Computed values

r²SCAN+rVV10 gives a LaYSe₃(001) slab (Cmcm, #63) a surface formation energy of 0.79 J/m². r2SCAN predicts that a Ni₅Pt₃(0001) slab (R3̄m, #166) has a surface formation energy of 1.91 J/m². r2SCAN predicts that a TaNi(001) slab (Pmma, #51) has a surface formation energy of 2.46 J/m². r²SCAN+rVV10 gives a RaCaTi₂O₆(210) slab (Pm3̄m, #221) a surface formation energy of 1.34 J/m². r2SCAN predicts that the (10-11) surface of Sc3WRe5 (P63/mcm) has a surface formation energy of 2.95 J/m². r2SCAN predicts that a Mo₂GeC(101̄1) slab (P6₃/mmc, #194) has a surface formation energy of 1.47 J/m². r2SCAN gives the (101) surface of LuCoGa (Pnma) a surface formation energy of 1.31 J/m². r2SCAN predicts that the (131) surface of Sc2W5B7 (Cmcm) has a surface formation energy of 2.95 J/m². r²SCAN+rVV10 gives a spinel cadmium thioaluminate(100) slab a surface formation energy of 0.81 J/m². r²SCAN+U gives a Zn₅Ni₂₄MnO₃₀(100) slab (C2/m, #12) a surface formation energy of 1.77 J/m². r²SCAN+rVV10 gives the (110) surface of B4AsP3 (Pmn21) a surface formation energy of 1.80 J/m². r2SCAN gives a trinickel silicide(101̄0) slab (P6₃/mmc, #194) (no spin) a surface formation energy of 2.07 J/m².